- tetragonal Pt5Au(001) surface [P4/mmm]: RPBE E_a(H2O(g) dissociative adsorption, RPBE) 0.75 eV, RPBE energy of the H2O dissociation transition state relative to the gas-phase molecule and clean surface 0.75 eV, E_ads(dissociated H2O, adjacent fragments, RPBE) 0.15 eV